Computed values

| formula | system | functional | remark | rigid separation energy of neutral SiCl from the surface (no atoms relaxed) [eV] |
|---|---|---|---|---|
| bare p(2×2) buckled-dimer (100) surface of silicon modified by adding 0.8 HCl per square nanometer | recoil ejection of SiCl from the surface, entire SiCl fragment knocked perpendicularly away from the surface, initially held by 3 Si–Si bonds with its Si atom 1.94 Å lower than the highest atom, lateral cell area 1.18 nm², 0 K | r2SCAN | this method missed its lab check on differences between elements' cohesive energies | 6.35 |